[DFT (PBE)] CrIr3 (Pm-3m): incompressibility = 311 GPa
[DFT (r2SCAN)] Bi8Cd9La2 (Pm): crystal density = 7.85 g/cc, E_hull (compound itself excluded from the hull) = 60 meV/atom, cohesive energy per atom = 2.11 eV/atom, Fermi-level density of states = 0.10 per eV per atom
[r2SCAN+rVV10] NpUSe5 (P42mc): atomic volume = 23.1 Å3/atom
[DFT (r2SCAN)] MnLiGe (P21/m): computed band gap = 0.00 eV
[rev-vdW-DF2] LaSr2Li2N3 (P3m1): formation energy from the elements = -0.74 eV/atom
[DFT (r2SCAN)] OsPaB4 (Cmmm): atomic volume = 10.4 Å3/atom
[r2SCAN+rVV10] Bi2PdO4 (I4mm): crystal density = 8.93 g/cc, cohesive energy per atom = 3.93 eV/atom; vs experiment: Bi2PdO4 (CuBi2O4 type, P4/ncc): density 8.7 g/cm³
[DFT (r2SCAN)] PdBa8P (C2/m), no spin: computed band gap = 0.00 eV